Simulation summary

| compound | space group | theory | computed band gap [eV] |
|---|---|---|---|
| monoclinic Cu10Mn3S8 | Cc | HSE06 hybrid DFT | 1.9 |